First-principles data

* orthorhombic YAlC [Cmcm, no. 63]: DFT (r2SCAN) magnetic moment per atom 0.0 μB per atom
* rhombohedral Cu7Sn6 [R32, no. 155]: DFT (r2SCAN) K0 94 GPa
* monoclinic Li47MoO24 [Pm, no. 6]: DFT (r2SCAN) ρ 2.33 g/cm³, cohesive energy Ec 3.85 eV/atom
* orthorhombic WNiB [Pnma, no. 62], (101) surface, NSP calculation: DFT (r2SCAN) E_surf 3.4 J/m^2